Computed values

We ran TPSS on anatase-type ZrO2 (space group I41/amd) (remark: doubtful: it includes the strain energy of another functional's geometry) and found that its structural energy difference relative to the P3121 form is -268.3 meV atom⁻¹. We ran CHGNet 0.3.0 (machine-learned potential) on stishovite (silica) (space group P4_2/mnm) and found that its structural energy difference relative to the P3121 form is 197.4 meV atom⁻¹. When beta-boron oxide is calculated with SCAN, the structural energy difference relative to the P3121 form is -1.41 meV atom⁻¹. We ran DFT (LDA) on germanium disulfide (GeS2) (space group Pa-3) (remark: doubtful: it includes the strain energy of another functional's geometry) and found that its structural energy difference relative to the P3121 form is 199.5 meV atom⁻¹.